Computed values

Compound, Space group, observed, Method, Result
Yb2Al3Sn3, "Immm, orthorhombic", -, r2SCAN, mass per unit volume 7.42 g cm⁻³; energy relative to the most stable decomposition products 62 meV atom⁻¹; cohesive energy 3.42 eV atom⁻¹; Fermi-level density of states 0.42 per eV per atom
Sn, "Cmcm, orthorhombic", "Sn (I41/amd): cohesive energy = 303 kJ/mol (atomisation enthalpy); Sn (white tin, I41/amd): density = 7.29 g/cm³ (288 K)", PBE, mass per unit volume 4.97 g cm⁻³; cohesive energy 3.10 eV atom⁻¹; Fermi-level density of states 0.03 per eV per atom